First-principles data

wurtzite-structure GaN with 18.8% cation-site occupancy by titanium and 6.25% charge-compensating metal-site vacancies, stress-free, one quasi-random Ga36Ti9N48 cell; GGA-PBEsol (remark: the same calculation in r2SCAN+rVV10 missed its lab check); in-plane optical dielectric constant (perpendicular to c) 6.27; ε_zz^∞ (z ∥ c) 6.54
amorphous-phase InGaZnO₄, In atom (neighbours O at 2.07, 2.10, 2.11, 2.19 and 2.61 Å; H at 2.21 Å; nearest metal Ga at 3.21 Å; 2.21 Å from the defect) at interstitial H (charge 0; as H on metal; nearest metals Zn at 1.7 Å, In at 2.2 Å, Ga at 2.7 Å, Ga at 3.1 Å and Ga at 3.2 Å); LAK on r²SCAN geometries (remark: a learned potential made the glass; the structure isn't a minimum in HSE06; this form is never the stable one in HSE06); s-projected atomic spin population (PAW sphere) -0.004 electrons; p-orbital spin population in the atom's PAW sphere 0.004 electrons; net spin of d character in the atom's projector augmented-wave sphere 0.012 electrons
Si_ad on Si/Ta-terminated Ta₂Si(101) (CuAl₂ type), ideal cut, lowest-energy termination; GGA-PBEsol (remark: the same calculation in r2SCAN missed its lab check on pure metals' adatoms; this ideal face wouldn't be stable in equilibrium; the path runs obliquely to this direction); diffusion barrier E_m along [1̄1̄1] 2.22 eV; diffusion barrier E_m perpendicular to [1̄1̄1] 2.22 eV
monoclinic hafnium dioxide [P2₁/c, monoclinic], complex formed by F replacing O and H at an interstitial site, charge 0, at a 3-fold site of O, C1 symmetry, local vibrational mode: the 3rd highest of 3; r²SCAN; harm. freq. 998 cm⁻¹
clean Si(001)-2×1, band of the scissor of SiH2 bonded to C and Ge (one mode per cell) at the reacting site after the step SiH3CH3(g) → SiH2CH3* + H* (at the two atoms of one dimer (bare Si and bare Ge)), 2.4 nm² cell; rev-vdW-DF2 (remark: not checked against measurements; the product may have lower forms); I_IR per cell (E ⊥ surface) 2.8 km/mol
amorphous In-Ga-Zn oxide (In:Ga:Zn = 4:1:1), interstitial H (charge 0; as H on metal; nearest metals Zn at 2.0 Å, In at 2.2 Å, Zn at 2.6 Å, In at 2.8 Å and In at 3.1 Å); r²SCAN (remark: not checked against measurements; a learned potential made the glass; the structure isn't a minimum in HSE06; this form is never the stable one in HSE06); standard deviation of the full EPR spectrum due to In, Ga and H hyperfine splittings 37.6 mT; rms EPR linewidth ΔB_rms (whole pattern, In, Ga and H hyperfine structure, top-contributing nucleus left out) 20.5 mT; fractional spin participation ratio in a supercell of approximately 170 atoms 0.029
monoclinic zirconium oxide, Si replacing Zr, charge +1, spin 1/2, about C1 symmetry, nucleus: Zr with 7 O at 2.03 to 2.29 Å, 2.12 Å from the atom with the most spin; r²SCAN on HSE06 geometries (remark: the isotropic part lacks core polarization; in a test radical the isotropic part was over 25% off the all-electron value); ⁹¹Zr anisotropic hyperfine coupling constant b (A∥ = a + 2b) 0.60 MHz
rutile-type TiO₂–GeO₂ superlattice with (110) interfaces, 3 and 1 cation planes in turn, stress-free, space group Pmmm, the ideal rutile cell's axes a ≤ b; LDA (remark: the same calculation in PBEsol on the r2SCAN+rVV10 structure missed its lab check); ε_∞,aa 6.50; clamped-ion permittivity along the b axis 6.50; high-frequency relative permittivity parallel to the c axis 7.82
cleavage of the Ge–Si bond by aqueous HF₂⁻ in the GeH(GeH₃)₂-SiH₃ cluster model of SiGe, 3 further explicit waters, etchant at 1 mol/L, direct path with no adduct; r²SCAN-D4/SMD//B3LYP-D4 (remark: this method missed its lab check; the change with temperature is unreliable; ωB97M-V's barriers for Ge and SiGe are far above those from measured etch rates); base-10 logarithm of the per-bond Eyring rate in s⁻¹ at 80 °C and an etchant concentration of 1 mol L⁻¹ -15.2
cerium-doped HfO₂ in the polar Pca2_1 phase, Ce on 6.25% of cation sites, (001) film at -1% biaxial strain, one quasi-random Hf30Ce2O64 cell, uniform polarization reversal with oxygen crossing the cation planes, through Pbcm; r²SCAN (remark: not checked against measurements); ΔE_sw (switching barrier) 171.4 meV per formula unit; energy offset of the reversed-polarization state from the starting state, without dopant migration -0.1 meV per formula unit; spontaneous polarisation along c, taken as half the switched charge 70.0 μC/cm²
yttrium aluminum garnet (Y₃Al₅O₁₂), C at an interstitial site; r²SCAN with HSE06 band edges (remark: a lower state may be missing; an unsure finite-size correction; the host's gap may be too narrow); trap level E_t − E_v (+4/+2) 2.66 eV; trap depth E_c − E_t (+4/+2) 3.59 eV
the aqueous cleavage of the Ge-O bond of GeH(GeH3)2-OH (a cluster model of germanium) by HCl, 3 further explicit waters, etchant at 1 mol/L, its parts already together, associative path; ωB97M-V/SMD//B3LYP-D4 (remark: this method missed its lab check; the change with temperature is unreliable); free energy of activation ΔG_act (80 °C, max. rise from reactants or any prior minimum) 29.4 kJ mol⁻¹; per-bond log10 TST rate (rate in s⁻¹) for 1 M preassociated etchant at T = 80 °C 8.5